Calculated properties

Crystal	Space group	System	Theory	Remark	Result
wurtzite BeO	P63mc	As on O's site	r2SCAN meta-GGA	the spin is unsure	unpaired electrons (charge +5) 0.0; unpaired electrons (charge +3) 2; unpaired electrons (charge +2) 3; unpaired electrons (charge +1) 2; unpaired electrons (charge 0) 1; unpaired electrons (charge -1) 0.0
removal of one hydrogen atom from an isolated RuH(PF3) molecule to leave Ru(PF3)	-	-	B2GP-PLYP-D3(BJ)//ωB97X-D3(BJ)	not checked against measurements	bond dissociation energy at 0 K 2.77 eV
PtSi(011) slab with one Sn atom substituted at the Pt site 4.0 Å below its Si-terminated surface	-	axis convention b < a < c	rev-vdW-DF2	metastable, as a structure with a displaced host atom lies lower	height of Sn above the clean surface's top atoms -3.64 Å; displacement of Sn from the lattice site 0.34 Å; distance from Sn to the nearest Si 2.63 Å; distance from Sn to the nearest Pt 2.78 Å; Bader charge of Sn 0.56 e; largest displacement of a host atom 0.39 Å
interstitial H in amorphous Sn-Zn oxide (Sn:Zn = 1:2)	-	charge 0, with H bonded to Zn at 1.67 Å, and 2.53 Å from the nearest O	r2SCAN meta-GGA	a learned potential made the glass	Bader charge of H -0.08 e